Computed values

HSE06-D3//r2SCAN+rVV10 run on acetic acid adsorbed on β-Si3N4(0001) with 6.0 OH and 6.0 NH per nm², undissociated, 0.67 molecules/nm² (remark: not checked against measurements; the surface is metastable, as it has a lower form) finished: ΔE_ads (negative means binding) = -0.79 eV
RPA@PBEsol//r2SCAN+rVV10 run on AlMe2Cl adsorbed on hydroxylated rutile SnO2(110), with 4.7 terminal OH and 4.7 bridging OH per nm², undissociated, 0.78 molecules/nm² (remark: not checked against measurements; depends on the slab's thickness; counts from the monomer, though the vapour can be largely dimers; at best metastable, as a reacted form is lower in r2SCAN+rVV10; a bond of the surface opens) finished: ΔE_ads (negative means binding) = -1.59 eV
rev-vdW-DF2 run on Al(N(CH3)2)2(Me-amd)/RhAl(110) (Al/Rh-terminated), Me-amd: N,N'-dimethylacetamidinate (remark: this method missed its lab check) finished: binding energy to the surface (negative if bound) = -2.56 eV, formation energy relative to Al(s), CH4(g), NH3(g) and H2(g) = 4.15 eV
rev-vdW-DF2//r2SCAN+rVV10 run on AlCl3 adsorbed on a free monolayer of MoS2, coverage 0.72 per nm², intact (remark: not checked against measurements; counts from the monomer, though the vapour can be largely dimers) finished: ΔE_ads (negative means binding) = -0.71 eV